GGA-PBEsol run on rock-salt magnesium monoxide, substitutional Sn on the Mg site, electrically neutral finished: distance from Sn to O (the 6 nearest O) = 2.28 Å, stretching force constant between Sn and O (the 6 nearest O) = 3.5 eV/Å²
HSE run on monoclinic HfO2 in P21/c, Sn on Hf's site, charge -2 finished: distance from Sn to O (the 7th nearest O) = 2.58 Å, stretching force constant between Sn and O (the 7th nearest O) = 0.1 eV/Å²